Relaxed structures from a DFT study of these cases:
- Si on N's site with added H near the interface of Si3N4 on the polar faces of GaN
- Si on N's site near the interface of Si3N4 on the polar faces of GaN

They can include metastable forms and reference structures, such as a clean host or a free molecule. Learned potentials proposed many of the starting structures, and made any amorphous part.

A periodic cell (Ga75H21N145Si51, charge +1), relaxed in r2SCAN:
292
Lattice="11.4786 0 0 -0.4415 11.4701 0 -0.2932 -0.2245 23.9293" pbc="T T T"
H 7.161 10.304 0.014
N 10.148 1.223 0.432
N 0.025 6.605 0.532
N 9.169 4.389 0.67
N 1.672 0.414 0.833
N 6.973 1.956 0.778
N 3.824 2.696 0.833
N 0.754 3.543 0.821
N 6.115 4.967 0.753
N 3.043 5.758 0.842
N 2.151 8.843 0.813
N 10.516 9.616 0.781
N 4.281 11.078 0.778
N 8.275 7.332 0.898
N 5.236 8.067 0.875
N 7.383 10.392 0.998
Ga 8.715 2.492 1.224
Ga 9.19 10.972 1.247
Ga 0.392 1.665 1.342
Ga 1.778 7.013 1.342
Ga 10.107 7.791 1.276
Ga 0.837 10.167 1.343
Ga 6.496 0.272 1.432
Ga 5.673 3.161 1.393
Ga 2.571 4.07 1.449
Ga 10.937 4.841 1.394
Ga 7.826 5.536 1.442
Ga 4.736 6.245 1.392
Ga 3.357 0.891 1.451
Ga 6.971 8.592 1.526
Ga 3.896 9.327 1.487
N 8.771 2.492 3.244
N 0.347 1.717 3.32
N 10.951 4.796 3.308
N 1.69 7.085 3.324
N 10.079 7.8 3.278
N 9.176 10.925 3.287
N 6.491 0.194 3.38
N 3.433 0.931 3.406
N 5.632 3.245 3.355
N 2.555 3.989 3.392
N 7.857 5.528 3.359
N 4.798 6.301 3.361
N 6.974 8.586 3.431
N 3.873 9.354 3.408
N 0.777 10.104 3.376
Ga 10.481 9.604 3.688
Ga 10.078 1.252 3.946
Ga 6.99 1.988 3.946
Ga 1.653 0.434 4.013
Ga 3.882 2.721 4.019
Ga 0.796 3.487 3.983
Ga 9.194 4.254 3.963
Ga 6.081 5.015 4.003
Ga 3.014 5.79 3.968
Ga -0.041 6.555 3.96
Ga 8.314 7.307 4.002
Ga 5.196 8.064 4.037
Ga 2.096 8.841 4.041
Ga 7.383 10.402 3.958
Ga 4.308 11.148 4.051
N 10.092 1.255 5.902
N 6.995 1.982 5.917
N 0.822 3.455 5.937
N 9.209 4.271 5.915
N 6.096 5.021 5.943
N 3.023 5.788 5.929
N 0 6.476 5.869
N 8.323 7.312 5.928
N 7.375 10.403 5.893
N 1.652 0.4 5.989
N 3.89 2.728 5.968
N 5.196 8.084 5.964
N 2.086 8.875 5.989
N 4.305 11.155 5.992
Ga 9.073 11.026 6.48
Ga 6.509 0.217 6.592
Ga 3.423 0.964 6.633
Ga 0.382 1.705 6.639
Ga 8.741 2.51 6.579
Ga 5.659 3.242 6.584
Ga 2.575 4.013 6.595
Ga 11 4.719 6.575
Ga 7.855 5.534 6.55
Ga 4.772 6.291 6.595
Ga 1.726 7.065 6.589
Ga 6.969 8.612 6.565
Ga 3.878 9.365 6.61
N 10.418 9.531 6.607
Ga 10.117 7.526 6.708
Ga 0.817 10.132 6.784
Si 9.676 9.333 8.293
N 8.999 10.996 8.44
N 6.486 0.261 8.549
N 8.765 2.531 8.526
N 5.693 3.292 8.53
N 11.02 4.78 8.52
N 7.894 5.644 8.484
N 4.773 6.288 8.54
N 1.767 7.108 8.529
N 6.813 8.689 8.499
N 3.911 9.396 8.543
N 3.483 1.051 8.583
N 0.389 1.715 8.611
N 2.577 4.023 8.552
N 1.071 10.27 8.726
Ga -0.109 6.707 8.981
Ga 8.281 7.509 9.035
Ga 9.22 4.355 9.102
Ga 10.074 1.232 9.186
Ga 6.996 2.023 9.182
Ga 3.939 2.814 9.221
Ga 0.834 3.527 9.243
Ga 6.15 5.067 9.151
Ga 3.006 5.795 9.204
Ga 5.165 8.077 9.157
Ga 7.296 10.438 9.207
Ga 4.293 11.181 9.188
Ga 2.251 8.841 9.264
Ga 1.797 0.567 9.365
Ga -0.313 9.641 9.87
N 9.217 4.371 11.025
N -0.063 6.709 10.979
N 8.39 7.439 10.978
N 10.082 1.25 11.119
N 7.012 1.991 11.148
N 6.168 5.031 11.096
N 3.009 5.831 11.148
N 5.25 8.067 11.09
N 4.296 11.125 11.127
N 3.935 2.814 11.178
N 0.84 3.559 11.236
N 2.163 8.878 11.231
N 7.459 10.42 11.162
N 1.776 0.501 11.356
Ga 10.978 4.926 11.602
Ga 6.503 0.188 11.726
Ga 8.797 2.594 11.675
Ga 7.905 5.67 11.676
Ga 4.805 6.27 11.715
Ga 7.016 8.607 11.698
N 10.69 9.837 11.683
Ga 5.711 3.269 11.787
Ga 1.673 7.082 11.809
Ga 10.106 7.922 11.78
Ga 3.97 9.313 11.793
Ga 3.559 1.037 11.888
Ga 0.355 1.756 11.878
Ga 2.614 4.085 11.933
Ga 9.139 11.05 11.944
Ga 1.074 10.198 12.234
H 0.15 1.548 13.404
N 6.12 -0.018 13.546
H 3.899 1.19 13.481
N 8.969 2.953 13.528
N 10.823 5.21 13.552
N 8.101 5.778 13.598
N 5.024 6.103 13.606
N 7.004 8.274 13.584
N 1.411 7.154 13.739
N 10.006 7.802 13.658
N 2.965 4.278 13.804
N 4.09 8.679 13.767
N 9.039 -0.001 13.943
N 5.605 3.156 13.862
H 0.014 4.533 13.951
Si 9.175 4.577 14.048
H 6.571 3.402 14.109
N 1.676 9.84 14.055
Si 8.41 7.407 14.157
Si 5.519 7.605 14.2
H 4.29 9.608 14.169
Si -0.199 6.831 14.278
H 0.457 2.66 14.45
Si 4.573 4.649 14.361
Si 2.426 8.317 14.514
H 9.339 10.975 14.493
Si 5.579 1.324 14.552
Si 6.969 11.182 14.63
Si 8.838 1.73 14.706
N 0.562 3.403 15.145
N 7.256 1.381 15.266
Si 2.186 3.901 15.27
Si 0.927 10.599 15.314
N 1.528 0.809 15.517
N 9.222 4.335 15.717
N 10.693 10.631 15.69
N 3.384 2.731 15.845
N 4.663 0.443 15.902
N 10.102 1.837 15.904
N 5.71 7.641 15.911
N 8.476 7.845 15.862
N 6.602 10.168 15.929
N -0.372 6.778 16.023
N 4.723 4.827 16.092
Si 10.623 3.461 16.162
N 2.819 8.02 16.195
Si -0.102 0.8 16.286
Si 3.035 1.172 16.284
H 9.039 5.113 16.335
N 1.964 5.245 16.404
Si 7.051 8.582 16.448
Si 9.815 7.573 16.902
Si 4.397 7.912 16.916
N 1.302 10.024 16.94
Si 5.279 10.854 16.921
Si 4.553 3.332 16.982
H 6.429 2.042 17.06
Si 3.46 5.383 17.208
Si 0.51 5.738 17.16
Si -0.36 10.191 17.318
N 4.263 9.563 17.54
N 11.074 4.197 17.611
Si 2.528 9.151 17.625
N 5.706 2.345 17.72
H 6.814 6.037 17.837
N 2.606 1.339 17.929
N 10.308 8.903 17.948
N -0.147 0.312 18.008
N 9.403 6.422 18.09
N 4.083 6.681 18.112
N 6.864 0.106 18.176
N 3.508 3.988 18.199
N 7.093 8.754 18.159
H 2.062 0.595 18.339
H 8.741 2.125 18.646
N 0.612 6.732 18.596
Si 7.931 5.979 18.793
Si 2.678 2.718 18.933
Si 7.377 10.346 18.887
Si 10.061 3.871 19.048
N 9.636 2.192 19.124
Si 5.923 1.258 19.152
N 8.355 4.412 19.332
Si 10.358 0.673 19.418
Si 10.571 6.495 19.374
N 2.122 8.827 19.352
N 8.983 10.655 19.51
Si 6.505 8.11 19.722
Si 10.114 9.279 19.652
Si 4.284 6.259 19.833
Si 1.613 7.247 19.949
N 4.983 -0.084 19.955
N 1.299 3.009 19.957
N 3.81 2.285 20.125
N 10.93 4.959 20.076
N 5.432 4.884 20.174
N 7.502 6.846 20.249
N 2.572 5.839 20.276
N 9.905 7.753 20.324
N 4.9 7.907 20.283
N 6.643 9.738 20.323
N 6.402 2.456 20.371
Si 7.113 4.023 20.43
N 2.147 0.298 20.505
Si 1.129 4.633 20.605
N -0.023 9.87 20.607
Si 1.722 10.044 20.59
Si 3.779 0.724 20.792
Si 4.897 3.348 20.756
Si 4.784 9.718 20.807
Si 1.133 1.578 21.043
N 10.99 0.921 21.13
H -0.381 10.689 21.114
Si 8.696 7.357 21.468
H 0.169 8.215 21.526
N 0.71 7.35 21.568
N 3.14 9.855 21.686
Si 7.264 10.078 21.919
N 8.362 0.271 22.141
N 7.358 4.289 22.169
N 0.776 4.808 22.316
N 8.214 8.732 22.329
N 4.511 3.621 22.413
N 9.545 6.01 22.361
N 5.533 10.132 22.414
H 7.556 0.817 22.469
N 4.076 0.922 22.471
Si 9.799 1.249 22.476
N 1.671 2.277 22.531
N 10.115 3.019 22.51
H 5.489 6.112 22.561
Si -0.163 6.214 22.633
Si 8.962 4.381 22.823
Si 5.778 4.711 22.93
Si 3.422 2.388 23.037
Si 0.377 3.331 23.027
Si 4.045 10.811 22.955
H 1.923 8.622 23.72
H 10.152 9.377 23.686
H 7.917 7.257 23.816
H 4.969 7.901 23.784

A periodic cell (Ga75H21N145Si51, charge +2, net moment 3 μB), relaxed in r2SCAN:
292
Lattice="11.4786 0 0 -0.4415 11.4701 0 -0.2932 -0.2245 23.9293" pbc="T T T"
N 10.151 1.235 0.43
N 0.019 6.625 0.531
N 9.178 4.393 0.666
N 6.119 4.977 0.742
N 1.68 0.439 0.818
N 6.983 1.966 0.785
N 3.831 2.713 0.824
N 0.753 3.556 0.822
N 2.163 8.865 0.788
N 10.525 9.638 0.752
N 4.297 11.093 0.775
N 8.279 7.351 0.898
N 5.242 8.084 0.852
N 3.037 5.77 0.998
N 7.398 10.418 0.983
Ga 8.729 2.491 1.237
Ga 0.382 1.663 1.345
Ga 10.105 7.845 1.307
Ga 0.827 10.192 1.345
Ga 9.213 10.978 1.279
Ga 6.516 0.281 1.447
Ga 3.367 0.89 1.44
Ga 5.686 3.166 1.395
Ga 10.931 4.858 1.393
Ga 7.845 5.548 1.423
Ga 4.828 6.28 1.401
Ga 1.709 7.093 1.356
Ga 2.541 3.986 1.477
Ga 6.984 8.634 1.508
Ga 3.905 9.35 1.476
N 0.348 1.731 3.323
N 8.786 2.497 3.258
N 10.955 4.807 3.306
N 7.855 5.527 3.338
N 4.793 6.311 3.348
N 1.705 7.084 3.309
N 10.092 7.838 3.278
N 0.813 10.119 3.321
N 9.202 10.941 3.263
N 6.523 0.194 3.397
N 3.463 0.944 3.391
N 5.641 3.252 3.353
N 2.561 4.005 3.394
N 6.972 8.62 3.413
N 3.892 9.363 3.394
Ga -0.052 6.571 3.934
Ga 8.303 7.321 3.926
Ga 10.521 9.663 3.907
Ga 1.673 0.443 3.977
Ga 10.08 1.231 3.981
Ga 7.006 1.991 3.953
Ga 3.899 2.721 4.021
Ga 0.785 3.493 3.99
Ga 9.196 4.258 3.962
Ga 6.091 5.013 3.998
Ga 3.017 5.8 3.991
Ga 5.212 8.092 4.036
Ga 2.109 8.871 4.009
Ga 7.448 10.426 3.99
Ga 4.336 11.157 4.048
N 10.088 1.221 5.948
N 7.002 1.982 5.923
N 0.811 3.497 5.94
N 9.209 4.275 5.919
N 6.094 5.023 5.935
N 3.017 5.799 5.938
N -0.037 6.535 5.865
N 8.273 7.316 5.854
N 10.524 9.664 5.869
N 1.683 0.448 5.951
N 3.892 2.738 5.965
N 5.207 8.091 5.969
N 2.108 8.871 5.96
N 7.457 10.406 5.951
N 4.338 11.153 5.991
Ga 10.072 7.823 6.306
Ga 7.863 5.54 6.529
Ga 6.989 8.621 6.548
Ga 6.559 0.201 6.597
Ga 3.442 0.959 6.614
Ga 0.377 1.72 6.619
Ga 8.757 2.49 6.579
Ga 5.665 3.232 6.579
Ga 2.573 4.014 6.598
Ga 10.979 4.772 6.564
Ga 4.781 6.297 6.589
Ga 1.703 7.08 6.574
Ga 3.877 9.37 6.604
Ga 0.789 10.152 6.626
Ga 9.218 10.909 6.613
N 8.747 2.528 8.531
N 5.658 3.218 8.529
N 11.012 4.72 8.526
N 7.824 5.511 8.476
N 4.805 6.29 8.538
N 1.776 7.082 8.526
N 6.93 8.654 8.504
N 3.862 9.37 8.544
N 6.555 0.191 8.559
N 3.473 0.982 8.566
N 0.397 1.717 8.597
N 2.585 4.018 8.558
Si 10.129 8.014 8.585
N 0.854 10.213 8.607
N 9.21 10.984 8.583
Ga 9.201 4.312 9.14
Ga 10.074 1.295 9.211
Ga 6.994 1.977 9.19
Ga 3.908 2.747 9.224
Ga 6.091 4.97 9.168
Ga 3.065 5.779 9.212
Ga 0.162 6.375 9.24
Ga 8.024 7.254 9.201
Ga 5.17 8.1 9.151
Ga 7.458 10.413 9.211
Ga 4.327 11.146 9.18
Ga 1.76 0.487 9.301
Ga 0.863 3.466 9.261
Ga 2.115 8.88 9.251
Ga 10.625 9.993 9.535
N 9.201 4.356 11.059
N 6.144 4.987 11.113
N -0.03 6.612 11.112
N 8.32 7.376 11.073
N 5.245 8.058 11.081
N 4.284 11.1 11.115
N 10.064 1.267 11.151
N 6.997 1.971 11.156
N 3.904 2.768 11.174
N 0.837 3.529 11.25
N 3.017 5.807 11.15
N 2.14 8.847 11.203
N 7.449 10.41 11.176
N 1.738 0.447 11.28
N 10.578 9.841 11.496
Ga 6.48 0.168 11.725
Ga 8.769 2.58 11.716
Ga 10.958 4.843 11.71
Ga 4.808 6.259 11.723
Ga 10.108 7.937 11.729
Ga 6.985 8.623 11.74
Ga 5.671 3.219 11.796
Ga 7.867 5.607 11.764
Ga 3.935 9.296 11.774
Ga 3.508 0.979 11.879
Ga 0.358 1.713 11.876
Ga 2.613 4.055 11.943
Ga 1.71 7.063 11.862
Ga 9.109 11.059 11.978
Ga 0.972 10.139 12.104
H 0.209 1.514 13.408
H 3.777 1.129 13.457
N 6.113 0.001 13.554
N 8.943 2.957 13.567
N 10.798 5.193 13.619
N 5.022 6.102 13.61
N 10.004 7.806 13.622
N 6.99 8.281 13.608
N 8.082 5.773 13.662
N 2.957 4.278 13.808
N 1.414 7.133 13.764
N 4.072 8.681 13.757
N 5.586 3.137 13.869
N 9.032 0.002 13.964
N 1.603 9.823 13.992
H 6.557 3.384 14.096
H -0.014 4.527 14.05
Si 9.151 4.572 14.118
H 4.277 9.617 14.145
Si 8.411 7.421 14.163
Si 5.503 7.607 14.213
Si -0.21 6.837 14.281
Si 4.565 4.647 14.367
H 0.454 2.651 14.475
Si 2.403 8.336 14.511
H 9.332 10.975 14.518
Si 5.596 1.329 14.587
Si 6.96 11.18 14.638
Si 8.833 1.727 14.74
N 0.558 3.396 15.168
N 7.253 1.376 15.296
Si 2.183 3.901 15.279
Si 0.907 10.599 15.277
N 1.524 0.807 15.513
N 10.679 10.637 15.687
N 9.208 4.319 15.78
N 4.659 0.449 15.91
N 10.102 1.834 15.926
N 3.38 2.733 15.852
N 5.704 7.641 15.92
N 8.482 7.862 15.863
N 6.593 10.168 15.934
N -0.378 6.788 16.025
N 4.721 4.828 16.095
Si 10.624 3.454 16.198
N 2.817 8.037 16.189
Si -0.098 0.8 16.293
Si 3.027 1.172 16.285
H 9.046 5.106 16.396
N 1.964 5.253 16.403
Si 7.049 8.584 16.451
Si 9.815 7.582 16.909
Si 4.389 7.923 16.919
N 1.298 10.027 16.912
Si 5.277 10.858 16.928
Si 4.55 3.335 16.989
H 6.433 2.054 17.07
Si 3.459 5.389 17.209
Si 0.513 5.749 17.163
Si -0.356 10.191 17.311
N 4.259 9.572 17.546
N 11.089 4.207 17.633
Si 2.522 9.166 17.617
N 5.705 2.351 17.727
H 6.822 6.032 17.84
N 2.599 1.345 17.932
N -0.137 0.31 18.013
N 10.314 8.908 17.953
N 9.408 6.427 18.096
N 4.076 6.69 18.112
N 6.867 0.112 18.177
N 3.506 3.997 18.205
N 7.098 8.758 18.16
H 2.051 0.604 18.343
H 8.756 2.138 18.649
N 0.618 6.74 18.6
Si 7.937 5.982 18.799
Si 2.674 2.726 18.934
Si 7.383 10.351 18.886
N 9.65 2.199 19.131
Si 10.076 3.878 19.069
Si 5.929 1.262 19.153
N 8.369 4.419 19.346
N 2.118 8.843 19.348
Si 10.366 0.675 19.421
Si 10.577 6.507 19.379
N 8.987 10.662 19.514
Si 6.51 8.117 19.722
Si 10.12 9.289 19.656
Si 4.289 6.272 19.83
Si 1.619 7.263 19.947
N 4.986 -0.074 19.955
N 1.299 3.022 19.965
N 3.804 2.297 20.131
N 10.945 4.975 20.097
N 5.438 4.896 20.178
N 2.578 5.854 20.287
N 7.505 6.852 20.252
N 9.911 7.762 20.329
N 4.903 7.915 20.282
N 6.646 9.745 20.322
N 6.399 2.465 20.373
Si 7.119 4.027 20.429
N 2.149 0.309 20.509
Si 1.148 4.65 20.612
N -0.02 9.878 20.616
Si 1.724 10.056 20.591
Si 4.895 3.361 20.749
Si 3.782 0.734 20.789
Si 4.789 9.727 20.804
Si 1.135 1.587 21.045
N 10.995 0.928 21.136
H -0.379 10.693 21.128
Si 8.697 7.367 21.468
H 0.18 8.235 21.532
N 0.717 7.366 21.575
N 3.144 9.866 21.686
Si 7.269 10.085 21.915
N 8.367 0.28 22.138
N 7.365 4.293 22.17
N 0.805 4.832 22.341
N 8.211 8.736 22.33
N 4.503 3.644 22.411
N 9.549 6.016 22.361
N 5.538 10.138 22.411
H 7.562 0.824 22.473
N 4.087 0.934 22.469
Si 9.806 1.253 22.479
N 1.677 2.293 22.532
N 10.13 3.033 22.507
H 5.495 6.124 22.56
Si -0.167 6.233 22.627
Si 8.971 4.388 22.819
Si 5.79 4.719 22.913
Si 3.426 2.394 23.026
Si 0.379 3.34 23.024
Si 4.056 10.822 22.95
H 1.932 8.644 23.694
H 10.151 9.396 23.66
H 7.935 7.288 23.815
H 4.986 7.925 23.761
H 6.892 10.128 23.927

A periodic cell (Ga75H21N145Si51, charge +3), relaxed in r2SCAN:
292
Lattice="11.4786 0 0 -0.4415 11.4701 0 -0.2932 -0.2245 23.9293" pbc="T T T"
H 7.163 10.292 0.014
N 10.162 1.233 0.423
N 0.038 6.61 0.534
N 9.185 4.394 0.682
N 6.993 1.961 0.792
N 3.84 2.712 0.829
N 0.763 3.559 0.826
N 6.129 4.973 0.755
N 2.182 8.84 0.802
N 10.537 9.621 0.772
N 4.305 11.089 0.777
N 1.694 0.434 0.854
N 3.062 5.766 0.859
N 8.29 7.333 0.904
N 5.269 8.068 0.871
N 7.4 10.394 0.993
Ga 8.736 2.499 1.221
Ga 9.202 10.985 1.21
Ga 0.398 1.683 1.321
Ga 1.787 7.012 1.331
Ga 10.122 7.788 1.25
Ga 0.872 10.173 1.288
Ga 6.522 0.275 1.428
Ga 3.395 0.906 1.425
Ga 5.69 3.168 1.383
Ga 2.584 4.074 1.441
Ga 10.95 4.856 1.401
Ga 7.838 5.537 1.442
Ga 4.758 6.252 1.386
Ga 6.998 8.6 1.529
Ga 3.935 9.332 1.459
N 0.355 1.742 3.301
N 8.8 2.49 3.253
N 10.967 4.82 3.328
N 1.692 7.074 3.328
N 10.1 7.814 3.27
N 9.209 10.934 3.265
N 6.54 0.189 3.389
N 3.492 0.945 3.379
N 5.662 3.25 3.354
N 2.576 3.992 3.392
N 7.879 5.534 3.369
N 4.82 6.309 3.367
N 7.014 8.596 3.442
N 3.928 9.357 3.386
N 0.83 10.115 3.358
Ga 10.526 9.624 3.573
Ga 1.697 0.482 3.908
Ga 10.103 1.244 3.947
Ga 7.018 1.989 3.934
Ga 3.034 5.792 3.947
Ga 3.912 2.732 4.003
Ga 0.812 3.504 3.967
Ga 9.211 4.25 3.955
Ga 6.101 5.016 3.994
Ga -0.045 6.581 3.981
Ga 8.346 7.311 3.987
Ga 5.242 8.066 4.027
Ga 2.158 8.828 3.959
Ga 7.439 10.408 3.962
Ga 4.352 11.155 4.026
N 1.715 0.489 5.88
N 10.123 1.203 5.92
N 7.023 1.97 5.918
N 0.829 3.486 5.931
N 9.219 4.247 5.916
N 6.107 5.017 5.941
N 3.028 5.801 5.925
N -0.056 6.537 5.934
N 8.346 7.304 5.934
N 2.194 8.841 5.914
N 7.463 10.388 5.925
N 3.915 2.745 5.96
N 5.264 8.08 5.972
N 4.36 11.16 5.982
Ga 7.866 5.504 6.537
Ga 1.716 7.067 6.541
Ga 0.989 10.187 6.458
Ga 9.154 10.955 6.55
Ga 6.574 0.203 6.585
Ga 3.477 0.982 6.601
Ga 0.405 1.724 6.606
Ga 8.771 2.473 6.569
Ga 5.685 3.231 6.573
Ga 2.592 4.021 6.576
Ga 10.988 4.728 6.551
Ga 4.788 6.289 6.576
Ga 7.033 8.599 6.557
Ga 3.959 9.365 6.563
Ga 10.057 7.632 6.737
N 10.576 9.536 6.652
Si 10.711 9.87 8.397
N 0.951 10.326 8.444
N 8.783 2.46 8.526
N 5.69 3.232 8.526
N 2.588 4.05 8.541
N 10.983 4.74 8.515
N 7.857 5.521 8.479
N 4.773 6.306 8.53
N 1.642 7.136 8.497
N 7.089 8.613 8.509
N 3.958 9.373 8.513
N 6.62 0.166 8.554
N 3.502 1.003 8.564
N 0.422 1.746 8.591
N 9.321 10.928 8.556
Ga -0.182 6.572 8.994
Ga 9.188 4.267 9.109
Ga 6.105 5.012 9.147
Ga 8.4 7.28 9.071
Ga 5.285 8.077 9.124
Ga 2.217 8.9 9.098
Ga 10.135 1.261 9.236
Ga 7.01 1.972 9.185
Ga 3.925 2.79 9.208
Ga 0.858 3.533 9.234
Ga 2.985 5.834 9.183
Ga 7.517 10.377 9.224
Ga 4.369 11.168 9.163
Ga 1.78 0.541 9.313
Ga -0.117 8.924 10.364
N 9.184 4.364 11.031
N -0.147 6.818 10.986
N 8.328 7.397 11.003
N 6.99 1.974 11.149
N 6.112 5.007 11.091
N 2.962 5.858 11.13
N 5.208 8.077 11.056
N 1.957 8.912 11.106
N 4.271 11.113 11.098
N 10.074 1.257 11.155
N 3.893 2.805 11.16
N 0.815 3.598 11.221
N 7.468 10.405 11.176
N 1.726 0.49 11.29
Ga 10.928 4.916 11.626
Ga 6.487 0.167 11.73
Ga 8.768 2.576 11.705
Ga 7.833 5.617 11.712
Ga 4.772 6.272 11.706
Ga 6.966 8.608 11.714
Ga 3.898 9.319 11.727
Ga 5.667 3.236 11.789
Ga 1.652 7.077 11.838
Ga 3.513 1.024 11.87
Ga 0.346 1.778 11.873
Ga 2.596 4.089 11.936
N 10.602 9.782 11.869
Ga 9.897 7.88 11.983
Ga 9.132 11.048 11.986
Ga 0.987 10.298 12.311
H 3.73 1.122 13.441
H 0.236 1.544 13.401
N 8.961 2.942 13.547
N 6.107 0.005 13.553
N 10.8 5.209 13.553
N 8.046 5.736 13.62
N 4.986 6.108 13.59
N 6.969 8.249 13.588
N 1.36 7.183 13.734
N 4.031 8.684 13.707
N 2.938 4.291 13.798
N 9.932 7.75 13.793
N 5.577 3.143 13.859
N 9.029 0 13.965
H -0.012 4.521 13.955
H 6.545 3.401 14.09
Si 9.148 4.561 14.076
H 4.237 9.622 14.091
N 1.656 9.868 14.062
Si 8.326 7.352 14.239
Si 5.467 7.61 14.195
Si -0.225 6.81 14.334
Si 4.548 4.651 14.364
H 0.446 2.661 14.467
Si 2.392 8.338 14.522
H 9.328 10.971 14.518
Si 5.606 1.338 14.599
Si 6.956 11.18 14.643
Si 8.838 1.723 14.734
N 0.542 3.424 15.14
N 7.256 1.383 15.29
Si 2.169 3.911 15.276
Si 0.907 10.614 15.337
N 1.509 0.822 15.53
N 9.216 4.339 15.738
N 10.673 10.64 15.7
N 3.372 2.745 15.838
N 4.655 0.461 15.903
N 10.099 1.845 15.92
N 5.662 7.659 15.896
N 8.415 7.798 15.918
N 6.584 10.167 15.935
N 4.712 4.837 16.087
N -0.387 6.768 16.057
Si 10.619 3.467 16.184
N 2.792 8.036 16.185
Si -0.115 0.805 16.314
Si 3.023 1.188 16.287
H 9.019 5.108 16.366
N 1.952 5.257 16.403
Si 7.008 8.58 16.474
Si 9.789 7.564 16.934
Si 4.362 7.924 16.919
N 1.278 10.026 16.949
Si 5.264 10.863 16.934
Si 4.545 3.342 16.986
H 6.436 2.066 17.084
Si 3.449 5.391 17.211
Si 0.506 5.735 17.191
Si -0.385 10.19 17.331
N 4.237 9.575 17.537
N 11.076 4.196 17.63
Si 2.507 9.166 17.644
N 5.695 2.357 17.727
N 2.598 1.349 17.931
H 6.808 6.04 17.858
N -0.158 0.312 18.022
N 10.281 8.903 17.957
N 9.398 6.413 18.117
N 4.064 6.694 18.112
N 6.847 0.112 18.18
N 3.498 3.997 18.198
N 7.058 8.76 18.173
H 2.059 0.602 18.344
N 0.607 6.739 18.613
H 8.72 2.136 18.688
Si 7.921 5.979 18.819
Si 2.675 2.725 18.939
Si 7.362 10.352 18.897
N 9.631 2.196 19.136
Si 10.057 3.873 19.07
Si 5.906 1.265 19.163
Si 10.347 0.676 19.431
N 8.354 4.413 19.35
Si 10.568 6.497 19.397
N 2.114 8.836 19.362
N 8.971 10.659 19.519
Si 6.495 8.113 19.74
Si 10.103 9.285 19.668
Si 4.279 6.265 19.839
N 4.976 -0.085 19.961
N 1.303 3.016 19.967
Si 1.612 7.256 19.962
N 3.819 2.286 20.117
N 10.931 4.962 20.094
N 5.432 4.891 20.175
N 2.57 5.845 20.283
N 7.497 6.855 20.269
N 9.904 7.758 20.34
N 4.889 7.911 20.291
N 6.638 9.742 20.335
N 6.401 2.457 20.381
Si 7.116 4.018 20.443
N 2.142 0.306 20.509
Si 1.136 4.641 20.613
N -0.031 9.878 20.616
Si 1.715 10.053 20.602
Si 3.774 0.729 20.795
Si 4.896 3.357 20.755
Si 4.779 9.72 20.816
Si 1.131 1.586 21.048
N 10.988 0.928 21.136
H -0.388 10.699 21.121
Si 8.693 7.369 21.483
H 0.168 8.225 21.534
N 0.712 7.362 21.578
N 3.135 9.863 21.697
Si 7.264 10.09 21.924
N 8.361 0.284 22.145
N 7.362 4.291 22.18
N 0.787 4.82 22.324
N 8.218 8.747 22.345
N 4.511 3.635 22.412
N 9.547 6.021 22.376
N 5.534 10.137 22.422
H 7.551 0.837 22.452
N 4.077 0.933 22.474
Si 9.799 1.263 22.468
N 1.671 2.284 22.539
N 10.12 3.031 22.515
H 5.496 6.123 22.566
Si -0.159 6.221 22.631
Si 8.968 4.39 22.828
Si 5.784 4.721 22.927
Si 3.426 2.402 23.032
Si 0.381 3.343 23.029
Si 4.052 10.823 22.952
H 1.963 8.599 23.707
H 10.159 9.375 23.676
H 7.919 7.257 23.822
H 5.017 7.897 23.779
